DFT results

[r2SCAN] amorphous InGaZnO4 of low density (4.75 g/cm³), O atom (bonded to 2 In and 1 Ga; 3.19 Å from the defect) at interstitial H (charge -1; as H on metal; nearest metals In at 1.7 Å, In at 3.0 Å, Ga at 3.2 Å, In at 3.3 Å and Zn at 3.6 Å) (remark: not checked against measurements; a learned potential made the glass; usually not the lowest form at this charge; without the cell's charged background, about 0.2 eV higher per unit of positive charge; with the core hole its sign may differ): O 1s BE shift (initial state only) vs. mean O BE of the defect-free film = 0.32 eV, O 1s binding energy shift in the initial-state approximation, relative to the same atom without the defect = -0.14 eV